Computed values

* GaVZn (P4/nmm, No. 129): r2SCAN states at the Fermi level 0.44 per eV per atom
* Na2Ni2PaS4 (C2/m, No. 12): r2SCAN formation energy -1.25 eV per atom
* MnO8Sr4Ti (Cmmm, No. 65): HSE06 sizes of the largest moments within atomic spheres (Mn) 2.59 μB
* Cr2O8Sr3 (C2, No. 5): r2SCAN+U shifted to the HSE06 gap refractive index at long wavelengths 2.03, electronic permittivity 4.12, refractive index at 589 nm 2.23, birefringence at long wavelengths 0.068, birefringence at 589 nm 0.136, onset of direct absorption at 1 per μm 2.34 eV
* MgO12Sr4Ti3 (Im-3m, No. 229): r2SCAN plasma frequency 2.04 eV, rms Fermi velocity 2.42 ×10⁵ m/s, resistivity times mean free path 30.5 ×10⁻¹⁶ Ω m², spin polarisation of current -100 %
* Zr6NiAu2 (P-62m): r2SCAN resistivity times mean free path along worst axis 23.9 ×10⁻¹⁶ Ω m²
* Zn2FeV3O11 (P-1): HSE06 calculated band gap 3.48 eV
* AsCl3 (P212121): r2SCAN+rVV10 mean Bader basin volume (As) 18.4 Å³, mean Bader basin volume (Cl) 30.3 Å³